DFT results

Mg<sub>2</sub>AuCu (space group #225) | GGA-PBEsol | average DOS within approximately ±0.2 eV of the Fermi level 0.281 states/eV per atom | average Fermi velocity 11.98 10⁵ m/s | isotropic shear modulus μ (Hill approximation) 32.52 GPa | Hill-averaged Young's modulus 86.60 GPa | elastic constant C<sub>11</sub> 100.3 GPa | elastic constant C<sub>12</sub> 78.33 GPa
InYO<sub>2</sub> (space group #194) | SCAN | average DOS within approximately ±0.2 eV of the Fermi level 0.197 states/eV per atom